First-principles data

RbNaF2 in P4/mmm
functional: WC
remark: doubtful: it includes the strain energy of another functional's geometry
formation energy referenced to the Fm3̄m phases of NaF and RbF: 132.2 meV atom⁻¹

4H-carborundum(101̄0) slab, 5.4 Å film, hydrogen-capped
functional: WC
EA: 2.02 eV

rhombohedral PbAl₂SnO₆ in No. 146, neutral Sn vacancy defect (VSn), 40-atom cell
functional: HSE06@PBE
remark: doubtful
calculated largest spacing between adjacent energy levels near the Fermi level: 0.971 eV

monoclinic Na₂ZnHfO₄(010) slab in No. 12, 7.8 Å film
functional: DFT (LDA)
IP: 4.45 eV

Sr2RuNbO6 in I4/m, neutral O vacancy (6-fold site), 30-atom cell
functional: DFT (PBEsol)
electronic DOS in a window of about ±0.4 eV centered on the Fermi energy: 0.318 states/eV per atom
spin polarization near E_F: -56.14 %
total magnetic moment per cell: 2.969 μ_B
highest spin magnetic moment among all atomic sites: 1.088 μ_B

ScCuSi, (101̄0) thin film, about 11 Å thick (on the ordered crystal's own axes)
functional: r2SCAN+D3(BJ)
electronic DOS in a window of about ±0.2 eV centered on the Fermi energy: 0.252 states/eV per atom

orthorhombic SnSeS(110) slab in No. 74, 5.4 Å film
functional: PBE+D3(BJ)
calculated minimum direct energy gap: 1.002 eV

trigonal In₂GaN₃(112̄0) slab in No. 156, 5.1 Å film
functional: DFT (PBEsol)
surface energy σ: 1.50 J m-2

C49-titanium disilicide(001) slab, 8.8 Å film
functional: DFT (PBE)
work function φ: 4.51 eV
expt.: TiSi2 (Fddd): work function = 3.95 eV

tetragonal Rb₃TaO₈ in No. 121, neutral Rb vacancy defect (VRb) (12-fold site), 24-atom cell
functional: MS2
total magnetic moment per cell: 1 μ_B
highest spin magnetic moment among all atomic sites: 0.082 μ_B

orthorhombic ScNbB₂(100) slab in No. 31, 7.9 Å film
functional: DFT (r2SCAN)
electronic DOS in a window of about ±0.2 eV centered on the Fermi energy: 0.364 states/eV per atom

NiAs-type aluminium arsenide in No. 194, neutral As vacancy defect (VAs), 72-atom cell, As-rich
functional: DFT (PBE)
remark: doubtful: it includes the strain energy of another functional's geometry
energy of formation: 1.33 eV